With r2SCAN+D3(BJ), we obtain for a sheet of In2Ga4Te5Se in Cm (2 layers) a cleavage energy of 0.26 J/m².

Calculations on a sheet of Ca2CdI6 in C2/m (3 layers) with r2SCAN+D3(BJ) yield a cleavage energy of 0.18 J/m².

Calculations on a two-dimensional crystal of TaSe<sub>3</sub> in No. 11 (N = 2 layers) with r2SCAN+D3(BJ) yield a cleavage energy of 0.46 J/m².

With rVV10, we obtain for a two-dimensional crystal of Sn<sub>2</sub>HfF<sub>8</sub> in No. 12 (1 monolayer) a cleavage energy of 0.32 J/m².

With MACE-MPA-0+D3(BJ) (machine-learned potential), we obtain for a two-dimensional crystal of Bi<sub>5</sub>SbS<sub>2</sub>Te<sub>7</sub> in No. 8 (N = 2 layers) a cleavage energy of 0.44 J/m².

Calculations on a sheet of HfTaS2Se2 in C2/m (2 layers) with r2SCAN+rVV10+SOC yield a cleavage energy of 0.37 J/m².

Calculations on a sheet of Hf5SSe8Te in Cm (1 layer) with HSE06+D3 yield a cleavage energy of 0.24 J/m².

Calculations on a two-dimensional crystal of LaAuSTe in No. 166 (1 monolayer) with rVV10 yield a cleavage energy of 0.40 J/m².